Crystal  System  Method  Remark  log10 of net reaction events per site per second at 150 °C, disregarding competing reactions  log10 of net reaction events per site per second at 250 °C, disregarding competing reactions  log10 of net reaction events per site per second at 350 °C, disregarding competing reactions
amorphous HfO2 with 6.7 OH per nm²  reaction [C6H5N]H* + ZnEt2 → [C6H5N]ZnEt* + C2H6 (ZnEt2 = diethylzinc) at a full inhibitor layer of aniline (bound by aniline + OH* → C6H6N* + H2O; 4.2 per nm²), 1.19 nm² cell, gas at 10 Pa  transition-state theory on r²SCAN+rVV10  not checked against measurements; one patch of a glass that a learned potential made; with estimated vibrations  -14.3  -11.9  -10.3